Sc2MgO4 [R3m, rhombohedral]
functional: PBEsol
compression modulus: 151 GPa